GGA-PBEsol run on monoclinic Sr3Ag2Ga7 (space group C2/m, No. 12), V_Sr[0] (20-fold site), 36-atom cell, from the pure elements finished: formation energy = 2.42 eV
WC run on Zr3NiIrPdAl3 (space group P-6) (remark: doubtful: it includes the strain energy of another functional's geometry) finished: mixing energy relative to Zr3Ir2PdAl3 and Zr3Ni2PdAl3 in the P-62m structure = -5.101 meV atom⁻¹
optB88-vdW run on Sr2Pd2Ag (space group P4/mbm) finished: D(E) averaged from about 0.4 eV below to about 0.4 eV above EF = 0.452 states/eV per atom
GGA-PBEsol run on bcc sodium, (111) surface, 9.6 Å film finished: D(E) averaged from about 0.2 eV below to about 0.2 eV above EF = 0.558 states/eV per atom